* gas-phase dissociation Ta(O)Me → TaO + CH3: CCSD(T)//ωB97X-D3(BJ) (remark: not checked against measurements) bond dissociation energy at 0 K 2.48 eV
* gas-phase dissociation Ta(NtBu)(NEtMe) → Ta(NtBu) + NEtMe: PBE0-D3(BJ)//ωB97X-D3(BJ) (remark: not checked against measurements) bond dissociation energy at 0 K 3.68 eV
* the gas-phase dissociation ZrCl2(OH)2 → ZrCl2(OH) + OH: B2GP-PLYP-D3(BJ)//ωB97X-D3(BJ) (remark: not checked against measurements) bond dissociation energy at 0 K 5.42 eV
* gas-phase dissociation PMe2(OSiMe3) → PMe(OSiMe3) + CH3: r2SCAN-D4//ωB97X-D3(BJ) (remark: not checked against measurements) bond dissociation energy at 0 K 2.78 eV
* vapor-phase elimination of atomic H from CH2FO to give HCOF, parent molecule: fluoromethoxy radical: ωB97M-V//ωB97X-D3(BJ) (remark: not checked against measurements) bond dissociation energy at 0 K 0.45 eV
* separation of gas-phase Rh(NH3) into neutral Rh and NH3 fragments: B2GP-PLYP-D3(BJ)//ωB97X-D3(BJ) (remark: not checked against measurements; a ground state's spin is unsure; an atom's spin-orbit lowering may be too small) bond dissociation energy at 0 K 0.88 eV
* gas-phase dissociation SiH(OMe)3 → Si(OMe)3 + H: B2GP-PLYP-D3(BJ)//ωB97X-D3(BJ) (remark: not checked against measurements) bond dissociation energy at 0 K 4.04 eV
* Co(CO)2(NO)(OH2) → Co(CO)2(OH2) + NO (gas phase): B2GP-PLYP-D3(BJ)//ωB97X-D3(BJ) (remark: not checked against measurements; spin-contaminated) bond dissociation energy at 0 K 2.06 eV
* the gas-phase dissociation Si(NMe2)2(NEtMe) → Si(NMe2)2 + NEtMe: ωB97M-V//ωB97X-D3(BJ) (remark: not checked against measurements) bond dissociation energy at 0 K 1.86 eV
* vapor-phase elimination of atomic Br from NFBr2 to give NFBr: ωB97M-V//ωB97X-D3(BJ) (remark: not checked against measurements) bond dissociation energy at 0 K 1.07 eV
* gas-phase dissociation ZnMe2(NCMe) → ZnMe(NCMe) + CH3, NCMe: acetonitrile: ωB97M-V//ωB97X-D3(BJ) (remark: not checked against measurements) bond dissociation energy at 0 K 3.17 eV
* vapor-phase elimination of atomic Br from CHBr3 to give CHBr2: ωB97M-V//ωB97X-D3(BJ) (remark: not checked against measurements) bond dissociation energy at 0 K 2.49 eV
* gas-phase dissociation Ir(acac)(CO)2 → Ir(acac)(CO) + CO, acac: acetylacetonato: PBE0-D3(BJ)//ωB97X-D3(BJ) (remark: not checked against measurements) bond dissociation energy at 0 K 3.12 eV
* Ru(O2CH)3 → Ru(O2CH)2 + O2CH (gas phase): ωB97M-V//ωB97X-D3(BJ) (remark: not checked against measurements) bond dissociation energy at 0 K 3.32 eV
* gas-phase dissociation Co(NH2)(chd) → Co(NH2) + chd, chd: 1,3-cyclohexadiene: B2GP-PLYP-D3(BJ)//ωB97X-D3(BJ) (remark: not checked against measurements; a ground state's spin is unsure; spin-contaminated) bond dissociation energy at 0 K 1.79 eV
* gas-phase dissociation SnCl3(OSiMe3) → SnCl2(OSiMe3) + Cl: PBE0-D3(BJ)//ωB97X-D3(BJ) (remark: not checked against measurements) bond dissociation energy at 0 K 3.56 eV